{"formula": "Si", "case": "Li in an interstitial position paired with a substitutional Au impurity, charge +1, spin 3/2, about C3v symmetry, nucleus: Li with 9 Si at 2.45 to 2.77 Å and 1 Au at 2.47 Å, part of the defect, 2.47 Å from the atom with the most spin", "xc": "DD-PBE0 on HSE06 geometries", "remark": "the ground state is unsure", "contact hyperfine coupling to the lithium-7 nucleus [MHz]": 4.55, "⁷Li dipolar hyperfine coupling T (A∥ = a_iso + 2T) [MHz]": 0.45, "e²qQ/h for ⁷Li [MHz]": 0.09, "Voronoi spin population of the atom [electrons]": 0.067}
{"formula": "4H-SiC", "case": "Si-on-C antisite defect paired with an O dopant on a C site, 4H polytype, charge 0, on the C site with 4 Si at 1.89 Å, atom: C with 4 Si at 1.91 to 1.92 Å, 3.1 Å from the defect", "xc": "HSE06 ΔSCF on r2SCAN geometries", "remark": "such values missed their lab check", "C 1s binding energy shift with respect to the corresponding site in the pristine bulk [eV]": 0.35, "C 1s core-level shift with respect to the site-averaged pristine bulk value [eV]": 0.33}
{"formula": "Ni", "case": "Re–vacancy pair moving on the Ni sublattice, path: the lowest for long-range travel", "xc": "RPBE", "remark": "a rival form or path lies close; this method missed its lab check", "migration volume ΔV_m = ∂E_m/∂P [Å^3]": 0.1, "rate of change of the diffusion barrier with equibiaxial tensile strain in the (111) plane, lowest value over orientations [meV/%]": -14, "strain derivative of the migration barrier for biaxial strain in the (111) plane (tensile positive), maximum over orientations [meV/%]": 11, "lower limit over orientations of the slope of hopping barrier versus tensile strain, uniaxial loading along [100] [meV/%]": -83, "upper limit over orientations of the slope of hopping barrier versus tensile strain, uniaxial loading along [100] [meV/%]": 41}
{"formula": "an SnS-type monolayer of PbGeSSe (Ge and Se above, Pb and S below)", "case": "relaxed from a polar start", "xc": "LDA", "remark": "not checked against measurements", "valence band edge E_v relative to the vacuum above the top surface [eV]": -4.940, "E_C − E_vac,top [eV]": -3.965}
{"formula": "bare molybdenum (110) substrate", "case": "band of the symmetric Mo-F stretch of F bonded to three Mo (one mode per cell) at the reacting site after the step WF6 → WF5* + F*, 1.1 nm² cell", "xc": "PBEsol", "remark": "not checked against measurements; the product may have lower forms", "I_IR per cell (E ⊥ surface) [km/mol]": 1.8}
{"formula": "OH-terminated α-cristobalite SiO2(101) bearing 4.9 single Si–OH groups per square nanometer", "case": "C atom (in C6H19HfN4; bonded to 3 H and N; one of 2 alike) of the adsorbed product of the step O-Hf(NEtMe)3* + N2H4 → O-Hf(NEtMe)2(NHNH2)* + HNEtMe (earlier: Hf(NEtMe)4 binds at O-H and loses NEtMe as HNEtMe), coverage 0.61 per nm²", "xc": "HSE06 ΔSCF on r2SCAN+rVV10 geometries", "remark": "not checked against measurements; the product may have lower forms", "carbon 1s core-electron binding-energy shift relative to C bonded to 3 H and N in gaseous Hf(NEtMe)4, averaged over 4 such atoms [eV]": 0.09}
{"formula": "indium zinc oxide (amorphous, 2 In per 1 Zn)", "case": "Zn atom (bonded to 4 O; 2.84 Å from the defect) at an O vacancy with one H 3.7 Å away (charge -1; as H on metal; the missing O was bonded to 1 In and 2 Zn; the metals nearest to the vacant site are Zn at 1.7 Å, In at 1.8 Å, Zn at 1.8 Å, Zn at 3.0 Å and In at 3.4 Å)", "xc": "r2SCAN", "remark": "such values missed their lab check; a learned potential made the glass; it may ionize in a larger cell; metals trap two of the electrons, and in HSE06 such forms are almost never as stable as charge +1", "⁶⁷Zn quadrupole coupling constant (C_Q) [MHz]": 22.6, "quadrupolar asymmetry": 0.49}
{"formula": "gallium zinc oxide (amorphous, 1 Ga per 1 Zn)", "case": "Ga atom (bonded to 4 O; 2.16 Å from the defect) at an O vacancy (charge +2; the missing O was bonded to 2 Ga and 1 Zn; nearest metals Zn at 1.6 Å, Ga at 2.2 Å, Ga at 2.6 Å, Zn at 3.2 Å and Ga at 3.3 Å)", "xc": "r2SCAN", "remark": "not checked against measurements; a learned potential made the glass; includes a lasting rearrangement of the glass; without the cell's charged background, about 0.2 eV higher per unit of positive charge; with the core hole its sign may differ", "initial-state ΔBE(Ga 1s) vs. the Ga mean in the defect-free film [eV]": 0.84, "Ga 1s binding energy shift in the initial-state approximation, relative to the same atom without the defect [eV]": 0.42}
{"formula": "vertically stacked bilayer of PtSSe over PtSe2 (PtSSe ordered Se-Pt-S from below) at the midway point between AbC AcB and AbC BaC stacking", "case": "sites lettered from the bottom, anions in capitals, strained to a common lattice", "xc": "HSE06-D3(BJ) on r2SCAN+rVV10 geometries", "remark": "not checked against measurements; sensitive to the layer spacing, which this method didn't relax", "ΔE vs. AbC AcB stacking [meV per unit cell]": 41.03}
{"formula": "α-Al2O3(0001) bearing 15.3 bridging OH per nm² (hydroxylated)", "case": "reaction O-H* + O-AlH2(NEtMe2)* → (O)2AlH(NEtMe2)* + H2 (later ligand exchange; following O-H* + AlH3(NEtMe2) → O-AlH2(NEtMe2)* + H2; the grafted Al is bonded to one O and one OH of the surface), 1.37 nm² cell", "xc": "r2SCAN+rVV10", "remark": "not checked against measurements; the product probably has a lower form", "ΔE_rxn (to separated products) [eV]": -0.31, "energy change to the adsorbed products, before desorption [eV]": -0.40, "desorption energy of the gas-phase product [eV]": 0.09}
{"formula": "O_i point defect near the interface of a-Al2O3 on a-InGa3Zn2O8", "case": "5.4 Å into the amorphous Al2O3 from interface 1, bonded to 1 Al + 1 O at charge 0, bonded to 3 Al at charge -2, Fermi level at the VBM of amorphous InGa3Zn2O8, against O2 molecules", "xc": "HISS", "remark": "one site in one model; not checked against measurements", "formation energy for a defect charge of 0 [eV]": 0.83, "formation energy for a defect charge of -1 [eV]": 4.15, "formation energy for a defect charge of -2 [eV]": 5.80}
{"formula": "surface-hydroxylated m-HfO2(-111) (2.3 OH_t and 2.3 OH_br per nm²)", "case": "surface Hf atom (bonded to 6 O, and to O of the adsorbate; 2.0 Å below the adsorbate-free surface's top heavy atom) beside reacted COS (turned into CHO2S (with OH from the slab, on Hf)), coverage 0.76 per nm²", "xc": "HSE06 ΔSCF on r2SCAN+rVV10 geometries", "remark": "its lab check passed, but had no case like this; other products may be lower; less sure for a transition metal in a compound", "hafnium 4f7/2 core-electron binding energy shift (ΔCEBE) from the same level in the substrate [eV]": 0.20}
{"formula": "amorphous In-Ga-Zn-O (In:Ga:Zn = 2:3:1)", "case": "O atom (bonded to 3 In; 3.59 Å from the defect) at an O vacancy with one H 2.9 Å away (charge -1; as H on metal; the missing O was bonded to 1 In and 2 Ga; the metals nearest to the vacant site are Ga at 1.4 Å, Ga at 1.6 Å, In at 2.2 Å, Ga at 2.8 Å and Ga at 3.5 Å)", "xc": "r2SCAN", "remark": "such values missed their lab check; a learned potential made the glass; metals trap two of the electrons, and in HSE06 such forms are almost never as stable as charge +1", "electric quadrupole coupling constant C_Q of the O-17 nucleus [MHz]": 3.68, "quadrupolar asymmetry": 0.49}
{"formula": "outward diffusion of B at the Ru(10-10) surface", "case": "1.4 B atoms/nm², from its most stable site 2.15 to 4.3 Å deep to that up to 2.15 Å deep", "xc": "BEEF-vdW + harmonic transition-state theory on rescaled rev-vdW-DF2 geometries and vibrations", "remark": "not checked against measurements", "log₁₀(k/s⁻¹) at 200 °C": -6.5, "log₁₀(k/s⁻¹) at 300 °C": -3.0, "log₁₀(k/s⁻¹) at 400 °C": -0.6}
{"formula": "initially bare Al(111), then modified (added F: 29.0 per nm²)", "case": "recoil ejection of Al from the surface, kick along the outward normal to the Al atom, which has 6 Al-F and 3 Al-Al bonds to the surface and lies 0.98 Å below the highest atom, 0.83 nm² cell at 0 K", "xc": "PBEsol on r2SCAN geometries", "remark": "the same calculation in r2SCAN missed its lab check on differences between elements' cohesive energies", "frozen-geometry removal energy E_rem of neutral Al [eV]": 16.88}
{"formula": "homogeneous gas reaction in which Pt(CH2CHCH2)2 and AlH3 swap ligands to yield PtH(CH2CHCH2) and AlH2(CH2CHCH2)", "xc": "ωB97X-D3(BJ)", "ΔS_r(T = 298 K, P = 1 bar) [J/(mol K)]": 55.3, "ΣZPE(products) − ΣZPE(reactants) [kJ mol⁻¹]": 2.7}
{"formula": "reaction SiH3N(CH3)2* → N(CH3)2* + SiH3* on Ru/Si-terminated CsCl-type RuSi(110) precovered with 16.5 Ru per nm²", "case": "0.97 nm² cell", "xc": "rev-vdW-DF2", "remark": "this method missed its lab check on clean surfaces' barriers; the program warned about an electronic state; the path may rise further; only an estimate, as no saddle converged; a reactant or product has no intact minimum; further bonds break past the saddle", "saddle-point energy with respect to the gaseous reactant [eV]": -0.73}
{"formula": "Ge", "case": "O in an interstitial position paired with a substitutional Sb impurity, at the measured lattice, charge +1, atom: O with 2 Ge at 1.79 to 1.80 Å, part of the defect", "xc": "r2SCAN", "ground-state Bader charge of O [e]": -1.22}
{"formula": "adsorbate-free Au(111) surface", "case": "ordered monolayer of the phosphonic acid C6H6F9O3P (R-PO(OH)2 → RPO3H* + ½ H2, R = 1H,1H,2H,2H-perfluorohexyl), 2.75 molecules per nm², 1 per cell", "xc": "optB88-vdW on rev-vdW-DF2 geometries", "remark": "not checked against measurements; without the herringbone reconstruction", "grafting energy per molecule from the vapour onto the ungrafted surface (favourable when negative) [eV]": -1.12}
{"formula": "wurtzite ZnO", "sg": "P63mc", "case": "Sr on Zn's site, neutral, 1e20 defects/cm³", "xc": "r2SCAN + T-matrix and Boltzmann transport", "remark": "this method missed its lab check", "average phonon-defect scattering rate at 1.5 THz due to the mass difference only [ns⁻¹]": 0.13, "average phonon-defect scattering rate at 2 THz due to the mass difference only [ns⁻¹]": 0.57, "average phonon-defect scattering rate at 3 THz due to the mass difference only [ns⁻¹]": 6.6, "average phonon-defect scattering rate at 4 THz due to the mass difference only [ns⁻¹]": 5.9}
{"formula": "cubic CaF2", "sg": "Fm-3m", "case": "H in an interstitial position paired with an Y dopant on a Ca site, charge 0, C4v symmetry, local vibrational mode: the highest of 3, mainly a stretch of Y-H", "xc": "RPBE at r2SCAN's lattice", "wave number within the harmonic approximation [1/cm]": 1075}
{"formula": "lithium and silicon co-doped AlN, rocksalt phase, at 12.5% and 25% of the cation sites, respectively", "case": "stress-free, one quasi-random Al30Si12Li6N48 cell", "xc": "r2SCAN+rVV10", "remark": "this method missed its lab check", "total energy difference with respect to the wurtzite phase [meV per formula unit]": 344.1}
{"formula": "HfZrO4", "sg": "Pc", "case": "Y on Zr's site, polar orthorhombic phase, Hf and Zr in alternate (001) planes, charge +1, spin 1, about C1 symmetry, nucleus: Y with 8 O at 2.14 to 3.04 Å, part of the defect, 2.38 Å from the atom with the most spin", "xc": "PBEsol on HSE06 geometries", "remark": "a lower, rearranged state exists", "Voronoi spin population of the atom [electrons]": -0.004}
{"formula": "gaseous TeH(CF3)", "case": "name: hydrido(trifluoromethyl)tellurium", "xc": "binary-encounter-Bethe (BEB) theory on G0W0 levels//ωB97X-D3(BJ)", "remark": "not checked against measurements", "σ_ion (total, electron impact, 10 eV) [Å²]": 0.194, "σ_ion (total, electron impact, 12 eV) [Å²]": 0.691, "σ_ion (total, electron impact, 15 eV) [Å²]": 1.65, "σ_ion (total, electron impact, 20 eV) [Å²]": 3.42, "σ_ion (total, electron impact, 30 eV) [Å²]": 6.42, "σ_ion (total, electron impact, 50 eV) [Å²]": 9.06}